ZrCaP2 [R-3m] / DFT-r2SCAN / electronic DOS at the Fermi energy 0.11 per eV per atom
PuMgK2S4 [P2/m] / DFT-r2SCAN / V/N 24.7 Å³ per atom